Computed values

compound, symmetry, functional, cohesive energy density (CED) by auxiliary-field QMC [eV/Å³]
BeCN2, "Cmc21, #36", derived from r2SCAN and from AFQMC on cohesion (with the RPA's size correction), 0.762
3R-AlCuO2, -, derived from r2SCAN and from AFQMC on cohesion (with the RPA's size correction), 0.558